We ran PBE+D3(BJ) on an atomically thin sheet of ZrTiTe4 [P2/m, no. 10] (2 monolayers) and found that its mean distance to the nearest neighbour is 2.792 Å, its height between the outermost atoms is 10.15 Å and its mean spacing of the layers is 6.504 Å.